Calculated properties

RPBE//rev-vdW-DF2 gives the reaction cyclo[C(CHCH3)CHCHCHCHCH]* → cyclo[C(CHCH2)CHCHCHCHCH]* + H* on Ru(0001) precovered with 2.0 CN per nm² (supercell area of 1.02 nm²) a transition-state energy relative to the adsorbed reactant of 0.84 eV, an activation barrier for the back reaction starting from separately adsorbed products of 0.93 eV and a change in apparent activation energy relative to the clean surface, both measured from the gas phase of -0.02 eV.

optB88-vdW//rev-vdW-DF2 predicts that the reaction CCHCHCHCC* → CCCHCHCC* + H* on Mo(111) (remark: the same calculation in rev-vdW-DF2 missed its lab check) has a transition-state energy relative to the adsorbed reactant of 0.76 eV.